LaAuZnAs2 (P3m1), (11-20) surface, 4.3 Å film by r2SCAN meta-GGA → average nearest-neighbour interatomic distance 2.596 angstrom, vertical distance between the film's topmost and bottommost nuclei 2.809 angstrom, minimum interatomic distance 2.459 angstrom
BaGaAl (P4/nmm), substitutional mercury on the gallium site, on 1 of 8 sublattice sites by r2SCAN+D3(BJ)-ATM → energy of substitution 0.3 eV
Ti2Ag(100) (I4/mmm), 7.3 Å thick layer by DFT (PBEsol) → surface energy γ 2.1 J/m²
Au3Ag2(110) (I4/mmm), 4.0 Å thick layer by HSE06 hybrid DFT → calculated energy band gap 0.0 eV
MnFe2Si (Fm-3m), Pt substituting for Fe, 1 in 16 by SevenNet-0 (machine-learned potential) → energy of substitution 0.3 eV
FeSi2 (P4/mmm), substitutional cobalt on the iron site, with 12.5% cobalt by r2SCAN meta-GGA → DOS within ~0.4 eV of EF 0.289 states/eV per atom, spin polarisation of the electronic states near the Fermi level 49.87 %, largest single-site spin moment (m_max) 0.694 Bohr magnetons
NaMgAsO4 (I-4), substitutional germanium on the arsenic site, on 1 of 5 sublattice sites by Hartree-Fock (remark: doubtful: the run may have ended in a false, metastable or unconverged electronic or spin state) → calculated largest gap near EF 7.076 eV, calculated gap between the highest occupied and lowest unoccupied levels 0.000 eV
ZrNiGe(10-10) (P63mc), 10.6 Å thick layer by r2SCAN+rVV10 → electron work function 4.9 eV
PdSnTe4 (P2/m) by DFT (PBEsol) → DOS within ~0.4 eV of EF 0.455 states/eV per atom
Mg2GaAl2InO8 (Cm) by BEEF-vdW (remark: doubtful: it includes the strain energy of another functional's geometry) → alloy formation enthalpy from the R3m parent compounds Mg2GaAl3O8 and Mg2GaIn3O8 43.45 meV atom⁻¹
Cs2SrZn2S4 (C2/m) by HISS (remark: doubtful) → harmonic mean of the directional hole effective masses 0.921 m₀
BiNbO4 (C2/c) by HSE03 → calculated largest gap near EF 3.478 eV, calculated gap between the highest occupied and lowest unoccupied levels 3.478 eV [measured: BiNbO4 (phase not stated): band gap = 2.6 eV]
MgSc5Ir4(110) (P4/mmm), 8.9 Å thick layer by HSEsol (remark: doubtful: it includes the strain energy of another functional's geometry) → surface energy γ 1.9 J/m²
Cu2InSn (Pmmn) by DFT-LDA (remark: doubtful: it includes the strain energy of another functional's geometry) → E_f 0.0 eV atom⁻¹
rhombohedral CdSnO3 by DFT-LDA → calculated largest gap near EF 1.106 eV, calculated gap between the highest occupied and lowest unoccupied levels 1.106 eV [measured: band gap = 3.07 eV (ilmenite)]
TaPd6Al (P4/mmm) by PET-OMat-S (machine-learned potential) → mean atomic volume 15 Å^3/atom
ordered Hf0.5Zr0.5Ag, film with its surfaces parallel to the (110) planes, approx. thickness 7 Å, Lu instead of the outermost Zr by mBEEF → electron work function 4.0 eV
HfZr3Sb2P2 (P3m1), (11-20) surface, 3.8 Å film by r2SCAN meta-GGA (remark: doubtful) → surface energy γ 1.2 J/m²
SrTiF6 (R-3m), (11-20) surface, 3.6 Å film by HSE06 hybrid DFT → calculated lowest direct band-gap energy E_dir 7.003 eV
VMo2CrN4 (P-6m2) by MACE-MPA-0 (machine-learned potential) → bulk modulus K 382 GPa
Ga3P2As (P63mc), substitutional cadmium on the gallium site (next to 1 As and 3 P), on 1 of 24 sublattice sites by r2SCAN meta-GGA → energy of substitution 1.4 eV
TiClI2 (Ama2), substitutional zirconium on the titanium site, on 1 of 8 sublattice sites by r2SCAN+rVV10 (remark: doubtful: the cells may differ in a second way, such as a distortion that only some of them made, so their differences needn't come from the stated change) → DOS within ~0.4 eV of EF 0.378 states/eV per atom, spin polarisation of the electronic states near the Fermi level 68.12 %, largest single-site spin moment (m_max) 1.003 Bohr magnetons
In4P2AsSb(11-20) (P3m1), 4.3 Å thick layer by HSE06 hybrid DFT (remark: doubtful: it includes the strain energy of another functional's geometry) → surface energy γ 0.4 J/m²
Hf3Pt2S3Se7 (P3m1), neutral platinum vacancy (next to 6 S), relative to the pure elements, supercell of 45 atoms by PET-OMAD-S+D3(BJ) (machine-learned potential) → E_form 4.2 eV
Pd2Ni2AgIn5(11-20) (P3m1), 6.6 Å thick layer by r2SCAN meta-GGA (remark: doubtful) → DOS within ~0.2 eV of EF 0.546 states/eV per atom
Hg2ZnSTe2 (Cm), substitutional antimony on the tellurium site (site 2 of 4), on 1 of 12 sublattice sites by DFT (PBEsol) → energy of substitution 0.8 eV
Y4O (Pm-3m) by TM → DOS within ~0.4 eV of EF 1.230 states/eV per atom
MgMnP (P4/nmm) by DFT-LDA → DOS within ~0.2 eV of EF 0.453 states/eV per atom, spin polarisation of the electronic states near the Fermi level 13.59 %, largest single-site spin moment (m_max) 1.957 Bohr magnetons
MgHfNiZn(110) (F-43m), 6.7 Å thick layer by HISS+SOC → electron work function 4.0 eV
Pd3In(0001) (P63/mmc), 11.3 Å thick layer by MS-PBEl → electron work function 4.7 eV
Li2SrSe2 (P-3m1), neutral selenium vacancy, relative to the pure elements, supercell of 30 atoms by SOGGA → E_form 4.4 eV
Ga3AlN2As2 (Pm), neutral aluminum-on-arsenic antisite defect (next to 4 Ga), 32-atom host supercell by HSE06 hybrid DFT → DOS within ~0.4 eV of EF 0.053 states/eV per atom